First-principles data

formula, space group, system, functional, remark, highest Γ-point phonon frequency [1/cm]
A15 Nb3Rh, -, -, r2SCAN meta-GGA, without LO-TO splitting, 302
AuAg2, "C2/m, no. 12", -1.5% equibiaxial strain in (001), DFT (PBEsol), without LO-TO splitting, 177